DFT results

Crystal; Symmetry; Theory; Result
hexagonal Zr3Ir2RhGa3; No. 189; PBEsol+DMFT; "largest lasting moment of a d shell in the paramagnet 0.026 μB; largest instantaneous moment of a d shell 1.181 μB; mass enhancement of the quasiparticles 1.016"
tetragonal Ir3Ni2; No. 139; PET-OMat-S (machine-learned potential); "elastic constant C44 184.7 GPa; Poisson's ratio (Hill average) 0.279; longitudinal speed of sound in a polycrystal 5.126 km/s; transverse speed of sound in a polycrystal 2.837 km/s; elastic Debye temperature 399.1 K"